Crystal, Space group, Functional, Remark, ΔE_mix vs. P4̄3m Cu₃TaSe₄ and P4̄3m Ag₃TaSe₄ [meV atom⁻¹]
Cu2AgTaSe4, P-42m, PBEsol, doubtful: the cell and its end members may not have kept one structure, -6.228